DFT results

DFT-r2SCAN predicts that Sc2Mg3Al3 in Pm has an elastic tensor component C46 of 15.4 GPa.

r2SCAN+rVV10 predicts that C8H14CaCl2N6O4 in P-1 has a number of electrons in occupied 1s states per H atom of 0.5, an occupied H 1s band centre relative to the VBM of -6.78 eV, a number of electrons in occupied 3p states per Cl atom of 5.7 and an occupied Cl 3p band centre relative to the VBM of -1.10 eV.

DFT-r2SCAN gives iridium trifluoride in Fd-3m, No. 227 a shortest Ir–F distance of 2.01 Å.

r2SCAN+rVV10 predicts that Ra2TeSe in R-3m, No. 166 has an electron effective mass of 0.42 m₀.

r2SCAN+rVV10 predicts that C10H16N4O8P2 in P-1 has an energy offset between the first and second valence bands of 0.39 eV.

r2SCAN+rVV10 gives RbCeAgS3 in Cmcm, No. 63 a ΔEf of -1.5 eV atom⁻¹.

r2SCAN+rVV10 predicts that CsAg2Br2F in P2_1/m, No. 11 has an average QTAIM atomic volume of Cs of 33.8 Å3, an average QTAIM atomic volume of Ag of 19.9 Å3, an average QTAIM atomic volume of Br of 31.6 Å3 and an average QTAIM atomic volume of F of 13.6 Å3.

r2SCAN+rVV10 gives NaCa2PbCl8 in P2/m, No. 10 an energy separation to the next valence band of the same spin of 0.62 eV.